When the reaction Rh(acac)(cod)* + O* → Rh(cyclo[CCH2CH2CHCHCH2CH2CH])(acac)* + OH* on Rh(211) (acac: acetylacetonate, cod: 1,5-cyclooctadiene) is calculated with rev-vdW-DF2 (remark: this method puts whole depositions too far uphill; an adsorbate's ring lies on the surface, and has nearly left its metal), the ΔE of reaction with adsorbates at infinite separation is -0.55 eV.